DFT results

| compound | system | method | remark | result |
|---|---|---|---|---|
| Ir(111)-(2×2) with 0.25 ML of O in fcc sites | C atom (bonded to H, 2 C and Mg; one of 5 alike) of intact adsorbed MgCp2, θ = 0.98 nm⁻² | r2SCAN ΔSCF on r2SCAN+rVV10 geometries | its lab check passed, but had no case like this; partly dissociated, with a bond stretched by over 18% | core-level C 1s binding energy (from the Fermi level, calibrated to one measured line) 283.85 eV |
| centrosymmetric orthorhombic (Pbcn) HfO2 with Ba dopants on 3.12% of the metal sites and dopant-compensating vacancies on 1.56% of the O sites | film constrained in plane to the (001) net of the polar phase, biaxially strained by -2%, own lowest-energy orientation, alloy modeled by one Hf31BaO63 SQS | DFT-r2SCAN | not checked against measurements | energy relative to the polar Pca21 film -2.7 meV per formula unit |
| low-density a-InGaZnO4 (ρ = 5.53 g/cm³) | Ga atom (bonded to 4 O; 3.88 Å from the defect) at an O vacancy holding two H (charge 0; as two H on metals; the missing O was bonded to 1 In, 1 Ga and 1 Zn; nearest metals Zn at 2.6 Å, In at 2.6 Å, Ga at 2.7 Å, Zn at 2.9 Å and Zn at 3.2 Å) | DFT-r2SCAN | not checked against measurements; a learned potential made the glass; with the core hole its sign may differ | initial-state Ga 1s binding-energy shift (relative to its element's mean in the defect-free film) -0.15 eV; initial-state Ga 1s binding-energy shift (relative to the same atom without the defect) -0.29 eV |
| the gas-phase reaction PH2Et → PH2 + Et | - | PBE0-D3(BJ) | - | P-C distance to the leaving ligand in the reactant 1.852 Å; total Wiberg-Mayer bond order to the leaving ligand 1.00; relaxed force constant of the bond that breaks 273 N/m; Bader charge on the leaving ligand in the reactant -0.44 e; electronic dissociation energy to unrelaxed fragments 337 kJ/mol |
| splitting of the Si–O linkage of Si(NH2)(OH)2-OSiH3 (a molecular model of silicon oxynitride) by the HF2⁻ anion in aqueous media | explicit solvation by 3 further H2O, 1 mol dm⁻³ etchant, by an associative mechanism | r2SCAN-D4/SMD//B3LYP-D4 | this method missed its lab check | Gibbs energy of the reactant complex relative to the separated reactants (25 °C) -2.5 kJ/mol; Gibbs energy of the first transition state relative to the separated reactants (Si-F forms, 25 °C) 28.8 kJ/mol; Gibbs energy of the first intermediate relative to the separated reactants (adduct, 25 °C) -34.5 kJ/mol; Gibbs energy of the second transition state relative to the separated reactants (Si-F forms, 25 °C) 16.5 kJ/mol; Gibbs energy of the second intermediate relative to the separated reactants (adduct, 25 °C) -28.3 kJ/mol; Gibbs energy of the third transition state relative to the separated reactants (Si-O breaks, 25 °C) 21.8 kJ/mol |
| hafnon (HfSiO4) | Si vacancy defect (VSi), μ_tot(q = +2) = 4 μB, μ_tot(q = +1) = 3 μB, q = +1 in a metastable atomic configuration | DFT-HSE06 | the same atoms are lower as another defect; such values missed their lab check | relaxation energy (charge +2, from the geometry of charge +1) 1.10 eV; Huang Rhys factor (charge +2, from the geometry of charge +1) 31; effective phonon energy (charge +2, along the +2/+1 configuration coordinate) 29 meV; relaxation energy (charge +1, from the geometry of charge +2) 1.16 eV; Huang Rhys factor (charge +1, from the geometry of charge +2) 30; effective phonon energy (charge +1, along the +2/+1 configuration coordinate) 32 meV |
| gas-phase dissociation dmp → (CH3)2NCH2CH2 + CH2 | parent molecule: 3-dimethylaminopropyl radical | B2GP-PLYP-D3(BJ)//ωB97X-D3(BJ) | not checked against measurements | bond dissociation energy at 0 K 4.13 eV |
| V_O containing one H in amorphous In_1Ga_2Zn_1O_x | H sitting 1.59 Å from the Ga it is bonded to, first O neighbour of H at 2.64 Å, defect in the +1 charge state | DFT-r2SCAN | a learned potential made the glass; this method's wavenumbers just missed their lab check | highest harmonic wavenumber of H 1803 cm-1; Bader charge of H -0.43 e |